DFT results

At the PBEsol level, SrCa3Ir2Ag2N2 [Fmmm, No. 69] (remark: without LO-TO splitting) shows a top zone-centre optical mode of 919 cm⁻¹. According to PBEsol, Cr4PdAlS8 [F-43m, No. 216] (tetrahedral spin order) has a net magnetization of 0.00 μ_B/atom. According to r2SCAN-L, LiBaCoH6 [F-43m, No. 216] has an electron effective mass m* of 0.96 m_e. At the MACE-MPA-0 (machine-learned potential) level, MgIr8 [I4/mmm, No. 139] shows an E_form of -0.05 eV atom⁻¹. At the HSE06 level, Ca2LiGa3Al4 [P-4m2, No. 115] (same cell size and shape as Ca2CuGa3Al4) shows a DOS within ~0.2 eV of EF of 0.183 states/eV per atom, a Hill shear modulus of 44.48 GPa, a VRH Young's modulus of 108.5 GPa, an elastic stiffness constant C11 of 112.4 GPa, an elastic stiffness constant C12 of 41.77 GPa and an elastic stiffness constant C13 of 31.69 GPa. According to PBEsol, La4ZrN5 [I4/m, No. 87] has a volume per atom of 16.5 Å³/atom. At the r2SCAN level, RbKMoCl4Br2 [C2] (+2.4% uniaxial strain along [001], other dimensions held) shows a mean nearest-neighbour distance of 2.676 Å, a shortest Rb–neighbor distance in the first coordination shell of 3.527 Å and a longest Rb–neighbour distance in the first coordination sphere of 3.754 Å. At the r2SCAN level, TaFeGa5 [P4/mmm, No. 123] (-2.25% isotropic strain within the (001) plane) shows a reflectance at 589 nm of 49.06 %, a n at 589 nm of 3.291, an imaginary refractive index (589 nm) of 2.726, a n at 193 nm of 1.659 and an imaginary refractive index (193 nm) of 3.172.